According to r²SCAN+rVV10, AcSi (Cmcm) has an average volume per atom of 28.4 Å³/atom.

According to DFT (r2SCAN), hexagonal Mn4MoN5 (P63/mmc) has an average volume per atom of 9.5 Å³/atom.

According to r²SCAN+U, hexagonal Ba2NiNbO6 (P63/mmc) has an average volume per atom of 13.3 Å³/atom.

At the r²SCAN+rVV10 level, monoclinic Ca5N3 (C2/m) shows an average volume per atom of 20.9 Å³/atom.

At the HSE06+D3 level, MgSc2AlO5F (R3m) shows an average volume per atom of 10.6 Å³/atom.

At the DFT (r2SCAN) level, cubic Sc4CuAu3 (Im-3m) shows an average volume per atom of 18.8 Å³/atom.

At the DFT (r2SCAN) level, monoclinic Ir5Si4 (P2/m) shows an average volume per atom of 15.0 Å³/atom.

At the DFT (r2SCAN) level, ThCr2Si2-type BaRu2As2 shows an average volume per atom of 21.5 Å³/atom.

At the r²SCAN+U level, NaCa7Ni15O20(PO6)(O2)7 (Pm) shows an average volume per atom of 13.0 Å³/atom.

According to r²SCAN+U, tetragonal spinel cobalt manganite has an average volume per atom of 10.9 Å³/atom.

According to r²SCAN+rVV10, tetragonal CdZn2BeS4 (I-42m) has an average volume per atom of 19.1 Å³/atom.

According to DFT (r2SCAN), hexagonal Mn2CoAs3 (P63/mmc) has an average volume per atom of 16.3 Å³/atom.

At the DFT (PBEsol) level, hexagonal Zr5Ge3O (P63/mcm) shows an average volume per atom of 16.9 Å³/atom.

According to DFT (r2SCAN), trigonal Li6Zn3N4 (P3m1) has an average volume per atom of 9.8 Å³/atom.

According to r²SCAN+rVV10, NaTlAs4O12 (C2/m) has an average volume per atom of 11.0 Å³/atom.

At the DFT (r2SCAN) level, triclinic Rb2Os2O9 (P1) shows an average volume per atom of 17.5 Å³/atom.

According to r²SCAN+U, AlV3O9 (P-6c2) has an average volume per atom of 16.4 Å³/atom.

According to DFT (r2SCAN), rhombohedral ThTaN3 (R-3c) has an average volume per atom of 13.1 Å³/atom.

At the r²SCAN+U level, Ba4La2Fe3GaO12F2 (P4mm) shows an average volume per atom of 14.4 Å³/atom.

According to DFT (r2SCAN), Ni5Pd4 (C2/m) has an average volume per atom of 12.8 Å³/atom.

At the r²SCAN+U level, triclinic Fe2CrV3O12 (P-1) shows an average volume per atom of 12.8 Å³/atom.

At the r²SCAN+rVV10 level, triclinic SrFeN2 (P-1) shows an average volume per atom of 14.1 Å³/atom.

According to DFT (r2SCAN), tetragonal BeSnAs2 (P-4m2) has an average volume per atom of 22.4 Å³/atom.

According to DFT (r2SCAN), hexagonal Li4Sr4Sb3As (P63/mmc) has an average volume per atom of 27.1 Å³/atom.